Computed values

Task: estimate the ωB97M-V//ωB97X-D3(BJ) result for the gas-phase dissociation GeHBr⁻ → GeBr⁻ + H (remark: not checked against measurements).
Answer: dissociation energy at 0 K 2.79 eV

Task: estimate the HSE06 result for P21/c ZrO₂ with 12.5% of the cations replaced by Er, charge-balanced by O vacancies at 3.12% site concentration (stress-free, one quasi-random Zr28Er4O62 cell).
Answer: mean static permittivity (at fixed strain) 19.0, lowest principal static permittivity (at fixed strain) 16.6, middle principal static permittivity (at fixed strain) 19.4 and highest principal static permittivity (at fixed strain) 21.0

Q: What does optB88-vdW//rev-vdW-DF2 give for the transfer of one fluorine atom from adsorbed Mo(NH)F₅ to the Mo/N-terminated β-Mo₂N(001) surface to leave adsorbed Mo(NH)F₄ (remark: the same calculation in rev-vdW-DF2 missed its lab check)?
A: The activation barrier from the adsorbed reactant is 0.34 eV.

Q: What does r²SCAN+rVV10 give for a (110) superlattice of rutile TiO2 and GeO2 (1 and 1 cation planes in turn, stress-free, space group Pmmm) (remark: not checked against measurements)?
A: The mean bond length of Ti is 1.935 Å, the shortest bond of Ti is 1.914 Å, the effective coordination number of Ti is 6, the largest displacement of Ti from its ideal site is 0.00 Å, the mean bond length of Ge is 1.908 Å and the shortest bond of Ge is 1.891 Å.

Task: estimate the HSE06-D3//r²SCAN+rVV10 result for SiPh(OMe)3 adsorbed on 4H-SiC(0001), with one OH on each top Si atom (coverage 0.56 per nm², intact) (remark: not checked against measurements; an idealized termination).
Answer: adsorption energy (negative if bound) -0.92 eV

Q: What does r²SCAN+rVV10//rev-vdW-DF2 give for CH₃N(CH)CH₂CN(CH₃)CH₃* → CH₃N(C)CH₂CN(CH₃)CH₃* + H* on Ni(111) (remark: the same calculation in rev-vdW-DF2 missed its lab check)?
A: The activation barrier from the adsorbed reactant is 0.39 eV.

Q: What does binary-encounter-Bethe (BEB) theory on Hartree-Fock orbitals with an ωB97M-V threshold give for gaseous C4F10 (name: decafluorobutane) (remark: not checked against measurements; its ionization threshold is unsure)?
A: The total electron-impact ionization cross section at 15 eV is 0.0850 Å², the total electron-impact ionization cross section at 20 eV is 0.514 Å², the total electron-impact ionization cross section at 30 eV is 4.12 Å², the total electron-impact ionization cross section at 50 eV is 9.45 Å², the total electron-impact ionization cross section at 70 eV is 12.1 Å² and the total electron-impact ionization cross section at 100 eV is 13.7 Å².

Q: What does r²SCAN + T-matrix and Boltzmann transport give for a Ti dopant on a Hf site (Ti_Hf) in m-HfO₂ (neutral, 1e20 defects/cm³, averaged over directions) (remark: this method missed its lab check; the host's anharmonic force constants fit less well than usual)?
A: The lattice thermal conductivity at 200 K is 19.2 W/(m K), the lattice thermal conductivity at 400 K is 9.04 W/(m K) and the lattice thermal conductivity at 600 K is 6.12 W/(m K).

Q: What does RPBE//rev-vdW-DF2 give for SiCl₂* → SiCl* + Cl* on Mo(110) precovered with 14.3 Si/nm² (1.12 nm² cell) (remark: the surface itself rearranges; the layer rearranges into a higher form than its reference, and a lower one may exist)?
A: The activation barrier from the adsorbed reactant is 0.45 eV.

Task: estimate the LC-ωPBE-D3(BJ)/SMD//B3LYP-D4 result for the aqueous reaction in which a water molecule, assisted by HF, cleaves the Si-F bond of Si(OH)F₂-F (3 further explicit waters, etchant at 1 mol/L, associative path) (remark: this method missed its lab check; the change with temperature is unreliable).
Answer: log10 of the Eyring rate per bond in s⁻¹ (80 °C, 1 mol/L of etchant) 3.5

Task: estimate the r2SCAN result for a N–C defect pair (N_O–C_O) in β-Ga₂O₃ (C2/m) (charge +1, on the O site with 3 Ga at 1.84 to 1.94 Å) (remark: such values missed their lab check).
Answer: initial-state O 1s binding-energy shift from the perfect crystal (mean over 2 atoms 4.3 Å from the defect's centre) 0.58 eV and initial-state O 1s binding-energy shift from the perfect crystal (mean over 2 atoms 5.3 Å from the defect's centre) 0.52 eV

Q: What does r²SCAN+rVV10//rev-vdW-DF2 give for the elementary step CHNH₂* → CNH₂* + H* over the silicon-terminated (021) facet of C49-phase TiSi₂ (axis convention a < c < b) (remark: not checked against measurements)?
A: The reaction energy (each species adsorbed separately) is 0.08 eV.

Task: estimate the rev-vdW-DF2 result for CH₃NC(CH₂)NCH₂ on Si-terminated MnP-type RhSi(011), axes b < a < c.
Answer: net Bader charge on the adsorbate -1.32 e, work function change on adsorption (one adsorbate per 1.58 nm²) -0.28 eV and highest harmonic wavenumber of the adsorbate 3135 cm-1

Task: estimate the RPBE on rescaled rev-vdW-DF2 geometries result for substitutional Co at a site 2.1 Å below the Ru(0001) surface (remark: the same calculation in rev-vdW-DF2 missed its lab check on pure metals; its moment differs between functionals, so its structure may too).
Answer: substitution energy (Co taken from ferromagnetic solid Co, Ru returned to solid Ru) 0.39 eV

Q: What does RPBE//rev-vdW-DF2 give for AlCpCl adsorbed on Al/Sc-terminated Al3Sc(111) (remark: the same calculation in rev-vdW-DF2 missed its lab check; some starts fell apart, so it may be short-lived)?
A: The formation energy (against Al(s), CH4(g), HCl(g) and H2(g)) is 5.05 eV.

Task: estimate the r2SCAN result for an O atom (bonded to 1 In, 1 Ga and 2 Zn; 3.12 Å from the defect) at an O vacancy (charge +2; the missing O was bonded to 1 In and 2 Ga; nearest metals Ga at 1.9 Å, Ga at 2.2 Å, In at 2.3 Å, Zn at 2.8 Å and Zn at 2.9 Å) in amorphous InGaZnO4 (remark: not checked against measurements; a learned potential made the glass; without the cell's charged background, about 0.2 eV higher per unit of positive charge; with the core hole its sign may differ).
Answer: initial-state O 1s binding-energy shift (relative to its element's mean in the defect-free film) 0.37 eV and initial-state O 1s binding-energy shift (relative to the same atom without the defect) -0.01 eV

Q: What does HSE06 on r²SCAN geometries give for an In atom (bonded to 5 O; 3.45 Å from the defect) at an O vacancy holding one H (charge -1; as H on metal; the missing O was bonded to 2 In and 2 Ga; nearest metals Ga at 2.0 Å, In at 2.1 Å, In at 2.2 Å, Ga at 2.2 Å and In at 3.5 Å) in amorphous phase of In-Ga-Zn-O with 3:2:1 cation stoichiometry (remark: such values missed their lab check, which had only other elements; a learned potential made the glass; metals trap two of the electrons, and in HSE06 such forms are almost never as stable as charge +1)?
A: The quadrupole coupling C_Q of ¹¹⁵In is -96 MHz.

Task: estimate the binary-encounter-Bethe (BEB) theory on Hartree-Fock orbitals with an ωB97M-V threshold result for gaseous CF3CH2CF3 (name: 1,1,1,3,3,3-hexafluoropropane) (remark: its ionization threshold is unsure).
Answer: peak total electron-impact ionization cross section 10.1 Å²

Q: What does r²SCAN molecular dynamics give for a lattice As atom given an initial recoil energy in GaAs (F4̄3m) (bonded to 4 Ga, 144-atom cell at 0 K, kicked along [-0.2 -1 -0.57], 29° from pointing at a bonded neighbour, on a line that passes 1.2 Å from the Ga atom 2.1 Å ahead, one trajectory after a recoil of 22.6 eV)?
A: The time of the highest potential energy is 178.9 fs, the distance of the struck atom from its site (at the highest potential energy) is 3.16 Å, the closest As-As approach in the cell is 2.02 Å, the closest As-Ga approach in the cell is 1.72 Å and the closest Ga-Ga approach in the cell is 2.12 Å.

Task: estimate the rev-vdW-DF2 result for gaseous C14H36GeN8 (SMILES CN(C)C(=[N][Ge]([N]=C(N(C)C)N(C)C)([N](C)C)[N](C)C)N(C)C) (from the crystal with space group P21/c, 4 formula units per primitive cell).
Answer: dipole moment 5.16 D and mean Ge-N bond length 1.847 Å

Task: estimate the r²SCAN+rVV10 result for an unsupported (101) slab of rutile TiO₂ (space group P42/mnm) containing 6 cation layers (2×1 cell, with 7 H2O taken up on each face per 50 Å² cell) (remark: the same calculation in HSE06 missed its lab check; some molecules are loosely bound and turn easily; sensitive to the arrangement of H; the k-mesh can miss a band edge).
Answer: ionisation energy (from the bulk band edge, face with the higher vacuum level) 6.86 eV and ionisation energy (from the bulk band edge, face with the lower vacuum level) 6.74 eV

Task: estimate the RPBE//r²SCAN+rVV10 result for the ligand transfer F* + TiCl4 → Cl* + TiFCl3, which hands Cl to a top Al atom (originally bonded to 3 O and 3 F) on fluorine-passivated α-Al₂O₃(0001) with 15.3 fluorine atoms per nm² (1.37 nm² cell) (remark: not checked against measurements; a surface atom is also pulled from its site; the product has a lower form).
Answer: reaction energy (from the separated reactants to the separated products) 1.97 eV and desorption energy of the gaseous product -0.27 eV

Task: estimate the r2SCAN result for an Al self-interstitial (Alᵢ) in Al₂Ca (Fd3̄m) (remark: this method missed its lab check on diffusion in compounds).
Answer: migration barrier 0.17 eV, activation energy of diffusion, formation plus migration (stoichiometric crystal at 300 °C) 3.18 eV and migration barrier counted from the lowest metastable state on its path 0.06 eV

Task: estimate the r²SCAN-D4/SMD//B3LYP-D4 result for the reaction of H₃PO₄(aq) with the low-k SiOCH model cluster Si(CH₃)₂(OH)-OSiH₃ that cleaves the Si–O bond (3 further explicit waters, etchant at 1 mol/L, direct path with no adduct) (remark: this method missed its lab check).
Answer: Gibbs energy barrier at 25 °C (largest rise from the reactants or any minimum reached first) 89.7 kJ/mol and log10 of the Eyring rate per bond in s⁻¹ (25 °C, 1 mol/L of etchant) -2.9

Task: estimate the RPBE ΔSCF on r²SCAN+rVV10 geometries result for a C atom (in a molecule with no bond to the surface; bonded to 3 H and N; one of 3 alike) of intact adsorbed NMe3 on O-terminated TiN(111) (1 ML of O on the sites of the next N layer, with H on one third of the O atoms) (coverage 1.08 per nm²) (remark: not checked against measurements; an idealized termination; the hole is probably overscreened in this small cell; a charge-transfer final state, so the main line may lie higher).
Answer: core-level C 1s binding-energy shift (relative to C bonded to 3 H and N in gaseous NMe3, after adding the adsorbate-free surface's work function) -0.37 eV

Q: What does r²SCAN with spin–orbit coupling give for Zr3Al2 (P42/mnm) (r2SCAN structure)?
A: The ballistic conductance per area (across the (001) plane) is 0.571 ×10¹⁵ S/m², the ballistic conductance per area (across the (100) plane) is 0.346 ×10¹⁵ S/m², the ballistic conductance per area (across the (110) plane) is 0.332 ×10¹⁵ S/m², the ballistic conductance per area (across the (101) plane) is 0.504 ×10¹⁵ S/m² and the ballistic conductance per area (across the (111) plane) is 0.463 ×10¹⁵ S/m².

Task: estimate the scalar-relativistic MP2 result for an isolated pair of neutral B and Zn atoms (lowest electronic state found, head-on collision, by centre-of-mass energy) (remark: not checked against measurements).
Answer: distance of closest approach (at 1 eV) 1.710 Å, distance of closest approach (at 3 eV) 1.477 Å, distance of closest approach (at 10 eV) 1.218 Å, distance of closest approach (at 30 eV) 0.962 Å, distance of closest approach (at 100 eV) 0.705 Å and distance of closest approach (at 300 eV) 0.517 Å

Q: What does transition-state theory on ωB97M(2)//PBE0-D3(BJ) give for the gas-phase reaction SiF3(NiPr2) → SiHF3 + iPrN=CMe2 (remark: not checked against measurements)?
A: The log10 of the high-pressure rate constant in s⁻¹ (200 °C) is -18.2, the log10 of the high-pressure rate constant in s⁻¹ (300 °C) is -12.7 and the log10 of the high-pressure rate constant in s⁻¹ (400 °C) is -8.9.

Task: estimate the r2SCAN result for a single interstitial Cu atom in a-TiO₂ (charge +2, mean over cells) (remark: a learned potential made the glass).
Answer: Bader charge of Cu (at the start of migration) 1.24 e, net spin moment (at the start of migration) 1 μB, distance from Cu to its nearest atom (at the start of migration) 1.89 Å and strain energy of the glass (at the start of migration) 1.63 eV

Task: estimate the r2SCAN result for the (101̄0) IDB* in InN (P6₃mc) (under 2% compressive biaxial strain in the plane) (remark: not checked against measurements).
Answer: fault energy 253 mJ/m²

Q: What does a collision-limit estimate on r²SCAN-D4//PBE0-D3(BJ) give for the gas-phase reaction SiMe3(vinyl) → SiMe3 + vinyl (remark: not checked against measurements)?
A: The log10 of an upper bound on the high-pressure rate constant in s⁻¹ (200 °C) is -23.5, the log10 of an upper bound on the high-pressure rate constant in s⁻¹ (300 °C) is -16.0 and the log10 of an upper bound on the high-pressure rate constant in s⁻¹ (400 °C) is -10.8.

Q: What does r²SCAN+rVV10 give for Zn on Al(110) in pseudomorphic registry (remark: this method missed its lab check on wetting)?
A: The energy per atom to add monolayer 1 from the unstrained bulk metal (negative if it wets) is -0.08 eV, the energy per atom to add monolayer 2 from the unstrained bulk metal is 0.14 eV, the change in surface energy from the first monolayer, against the bulk metal is -0.12 J/m², the binding energy per atom of the first monolayer against free atoms (positive if bound) is 1.77 eV and the energy per atom to bury the first monolayer under the substrate's top layer is 0.15 eV.